DFT results

When ordered Sr₀.₅Ca₀.₅O in P4/mmm is calculated with TDDFT on the F centre (PBE0, in an embedded cluster), the mean energy of the F centre's absorption band by TDDFT is 3.46 eV, the photon energy of the lowest part of the F centre's band by TDDFT is 3.19 eV and the splitting of the F centre's band by TDDFT is 0.83 eV.

When NaB₃As in P3̄m1 is calculated with r2SCAN, the shear modulus is 38 GPa and the Young's modulus is 92 GPa.

When Si₂S₃F₂ in Pnma is calculated with a learned potential, on a structure that the potential relaxed and DFT didn't, the volume by a learned potential, on a structure that it relaxed and DFT didn't is 21.16 Å³ per atom, the formation energy by a learned potential, on a structure that it relaxed and DFT didn't is -1.643 eV per atom and the energy above rivals by a learned potential, on a structure that it relaxed and DFT didn't is 88 meV per atom.

We ran r²SCAN+rVV10 on EuHg₇P₁₆ in P6̄m2 (remark: the magnetic order is undecided) and found that its magnetic moment is 0.31 μB per atom.

When Hg₃WO₅ in P3 is calculated with r2SCAN, the density is 9.41 g/cm³ and the cohesive energy is 3.79 eV/atom.

We ran r2SCAN on Mg₉In₁₄GeS₃₂ in P1 and found that its magnetic moment is 0.00 μB per atom.

We ran r2SCAN on Cu₅SeS₂ in Cmc2₁ and found that its magnetic moment is 0.00 μB per atom.

We ran r²SCAN+rVV10 on a (001)-oriented TaNi₅Te₂ surface in I4/mmm (NM calculation) and found that its work function is 4.76 eV.

When a (110)-oriented TiSeS surface in Imma is calculated with r2SCAN, the surface energy is 0.41 J/m².

We ran HSE06 on Sr₄Ga₆O₁₂(O₂) in R3m and found that its magnetic moment is 0.00 μB per atom.

When Th₂In₅Te₂ in I4/mmm is calculated with r²SCAN+rVV10, the formation energy is -0.68 eV per atom.

We ran r2SCAN on Co₁₅Ni₂Pb in Cmcm and found that its volume is 12.0 Å³ per atom.